crystal; case; theory; remark; result
bare β-Si3N4(10-10); Si atom (bonded to 3 C and Cl) of intact adsorbed SiMe3Cl, coverage 0.76 per nm²; r2SCAN ΔSCF on r2SCAN+rVV10 geometries; "its lab check passed, but had no case like this; at best metastable, as a reacted form is lower"; "E_B(Si 2p3/2) (adsorbate-free surface E_vac = 0, calibrated to one experimental line) 107.76 eV; Si 2p3/2 chemical shift referenced to the substrate's own Si 2p3/2 line 0.37 eV; Si 2p3/2 BE shift from the substrate line (initial-state part only) -0.02 eV; final-state contribution to the Si 2p3/2 core-level shift relative to the substrate peak 0.39 eV"
a-SiO2 (4.1 F/nm²); "surface Si atom (bonded to F and 3 O, and to N of the adsorbate; 1.4 Å below the adsorbate-free surface's top heavy atom) beside intact adsorbed 1,2,4-triazole, adsorbate coverage of 0.69 per nm²"; PBEsol ΔSCF on r2SCAN+rVV10 geometries; "its lab check passed, but had no case like this; one small patch, and a learned potential made the glass; the surface is metastable, as it has a lower form"; "E_B(Si 2p3/2) (adsorbate-free surface E_vac = 0, calibrated to one experimental line) 109.25 eV; Si 2p3/2 chemical shift referenced to the substrate's own Si 2p3/2 line 0.00 eV"
O-precovered Ru(0001) (0.25 ML, hcp sites, 2×2); "Si atom (in a molecule with no bond to the surface; bonded to O and 3 C) of intact adsorbed SiMe3(OMe), adsorbate coverage of 0.99 per nm²"; PBEsol ΔSCF on r2SCAN+rVV10 geometries; "its lab check passed, but had no case like this; the hole is probably overscreened in this small cell"; Si 2p3/2 core-level binding energy relative to E_F (calibrated against one experimental peak) 100.88 eV
bare Ge(100) slab with p(2×2) dimer buckling; "Si atom (in C4H12NSi; bonded to 2 H and N, and to Ge of the surface) of the adsorbed product of the step SiH2(NEt2)2 → SiH2(NEt2)* + NEt2*, adsorbate coverage of 0.78 per nm²"; HSE06 ΔSCF on r2SCAN+rVV10 geometries; "its lab check passed, but had no case like this; the product may have lower forms"; E_B(Si 2p3/2) (adsorbate-free surface E_vac = 0, calibrated to one experimental line) 104.92 eV
bare C54-TiSi2(001); "surface Si atom (bonded to 2 Si and 3 Ti, and to C of the adsorbate; 0.1 Å below the adsorbate-free surface's top heavy atom) beside intact adsorbed CH2, coverage 0.64 per nm²"; RPBE ΔSCF on r2SCAN+rVV10 geometries; "its lab check passed, but had no case like this; the thin slab distorts; the surface is metastable, as it has a lower form"; "Si 2p3/2 core-level binding energy relative to E_F (calibrated against one experimental peak) 99.49 eV; Si 2p3/2 chemical shift referenced to the substrate's own Si 2p3/2 line 0.41 eV"
hydroxylated wurtzite ZnO(10-10) with 3.0 terminal OH, 3.0 bridging OH and 3.0 H2O per nm²; "Si atom (in Cl5Si2; bonded to 3 Cl and Si) of the adsorbed product of the step O-H* + Si2Cl6 → O-Si(SiCl3)Cl2* + HCl (SiCl3 = trichlorosilyl), adsorbate coverage of 0.75 per nm²"; PBEsol ΔSCF on r2SCAN+rVV10 geometries; "its lab check passed, but had no case like this; the product may have lower forms"; E_B(Si 2p3/2) (adsorbate-free surface E_vac = 0, calibrated to one experimental line) 107.48 eV
bare amorphous Al2O3; "Si atom (in ClH2Si; bonded to 2 H and Cl, and to O of the surface) of reacted SiH2Cl2 (split into ClH2Si (on O) and Cl (on Al)), coverage 0.90 per nm²"; PBEsol ΔSCF on r2SCAN+rVV10 geometries; "its lab check passed, but had no case like this; one small patch, and a learned potential made the glass; other products may be lower"; E_B(Si 2p3/2) (adsorbate-free surface E_vac = 0, calibrated to one experimental line) 108.00 eV
Si(111) surface with each topmost Si atom capped by one CH3; "surface Si atom (bonded to 3 Si, and to F of the adsorbate; 2.0 Å below the adsorbate-free surface's top heavy atom) beside reacted XeF2 (split into Xe (with no bond to the surface), CH3F (with CH3 from the slab, with no bond to the surface) and F (on Si)), adsorbate coverage of 0.87 per nm²"; HSE06 ΔSCF on r2SCAN+rVV10 geometries; "its lab check passed, but had no case like this; other products may be lower"; "E_B(Si 2p3/2) (adsorbate-free surface E_vac = 0, calibrated to one experimental line) 104.32 eV; Si 2p3/2 chemical shift referenced to the substrate's own Si 2p3/2 line 1.18 eV"